With r2SCAN+rVV10, we obtain for I4/mmm TiAl3(001) on Fm-3m NaBr(100) a shortest distance across of 3.22 Å and an interface dipole of 1.05 eV.